First-principles data

Q: What does DFT-r2SCAN give for NbV2Ga4 (I4/mmm)?
A: The E_f is -0.3 eV atom⁻¹.

Q: What does DFT-r2SCAN give for Sc4NSe2S (P2/m, #10)?
A: The E_f is -1.9 eV atom⁻¹.

Task: estimate the DFT-r2SCAN result for Zn6AuAg2 (C2/m, #12).
Answer: E_f 0.0 eV atom⁻¹

Task: estimate the DFT-r2SCAN result for SnCrV6 (Pm-3, #200).
Answer: E_f 0.0 eV atom⁻¹

Q: What does r2SCAN+rVV10 give for C12H12CuN10O6 (P-1, #2)?
A: The E_f is 0.0 eV atom⁻¹.

Task: estimate the DFT-r2SCAN result for Y3Ru2Sn (P4/mmm).
Answer: E_f -0.5 eV atom⁻¹

Task: estimate the r2SCAN+rVV10 result for C10H4Cl6N2 (C2/c, #15).
Answer: E_f -0.1 eV atom⁻¹

Q: What does DFT-r2SCAN give for CuMgSc4 (P4/mmm, #123)?
A: The E_f is -0.1 eV atom⁻¹.

Task: estimate the DFT-r2SCAN result for TaAuS3 (Pnma, #62).
Answer: E_f -0.7 eV atom⁻¹

Task: estimate the DFT-r2SCAN result for CoEuOSe (P63mc, #186).
Answer: E_f -1.8 eV atom⁻¹

Task: estimate the DFT-r2SCAN result for Al2Ir6B (Fm-3m, #225).
Answer: E_f -0.4 eV atom⁻¹

Q: What does DFT-r2SCAN give for CuTlCl2F (I4/mcm, #140)?
A: The E_f is -1.3 eV atom⁻¹.